r2SCAN+rVV10 with HSE06 band edges predicts that I41/amd GdVO4(100) on P63/mmc MoTe2(0001) (remark: 4f levels left out) has a valence-band edge of GdVO<sub>4</sub> above that of MoTe<sub>2</sub> of -3.45 eV and a conduction-band edge of GdVO<sub>4</sub> above that of MoTe<sub>2</sub> of -0.195 eV.
r2SCAN+rVV10 with HSE06 band edges gives P-3m1 SnS<sub>2</sub>(0001) covered by Pnma SrCaSi(001) a valence-band edge of SrCaSi above that of SnS<sub>2</sub> of 1.81 eV and a conduction-band edge of SrCaSi above that of SnS<sub>2</sub> of 0.363 eV.
HSE06 + spin-orbit coupling predicts that In0.375Al0.625As0.9375P0.0625/In0.6875Al0.3125As0.3125P0.6875 on InP(110) has a conduction-band edge of In<sub>0.6875</sub>Al<sub>0.3125</sub>As<sub>0.3125</sub>P<sub>0.6875</sub> above that of In<sub>0.375</sub>Al<sub>0.625</sub>As<sub>0.9375</sub>P<sub>0.0625</sub> of -0.158 eV, a valence-band edge of In<sub>0.375</sub>Al<sub>0.625</sub>As<sub>0.9375</sub>P<sub>0.0625</sub> above that of In<sub>0.6875</sub>Al<sub>0.3125</sub>As<sub>0.3125</sub>P<sub>0.6875</sub> of 0.111 eV, a calculated bandgap of In<sub>0.375</sub>Al<sub>0.625</sub>As<sub>0.9375</sub>P<sub>0.0625</sub> of 1.58 eV and a calculated bandgap of In<sub>0.6875</sub>Al<sub>0.3125</sub>As<sub>0.3125</sub>P<sub>0.6875</sub> of 1.53 eV.
r2SCAN+rVV10 predicts that the Fm-3m Pt(100)/Pnnm FeAs<sub>2</sub>(101) interface (remark: this method failed a lab check: work of separation) has a work of separation of 3.37 J m⁻².